| Crystal | System | Functional | Remark | Result |
|---|---|---|---|---|
| surface reaction H2(ads) + F(ads) → HF(ads) + H(ads) on Mo(110) bearing 7.1 preadsorbed F per nm² | slab area 1.12 × 10⁻¹⁴ cm² per cell | rev-vdW-DF2 | this method missed its lab check on clean surfaces' barriers; the layer rearranges into a higher form than its reference, and a lower one may exist; an adsorbed state may be short-lived | reverse activation barrier from the separately adsorbed products 0.43 eV |
| the reaction H2* → 2 H* on Ru(0001) precovered with 2.0 CH2CHCHCH2 per nm² | 1.02 nm² cell | RPBE//rev-vdW-DF2 | - | reverse activation barrier from the separately adsorbed products 0.68 eV; energy of the transition state relative to the gas-phase reactant -0.17 eV; energy of the transition state less that on the clean surface, both relative to the gas 0.08 eV |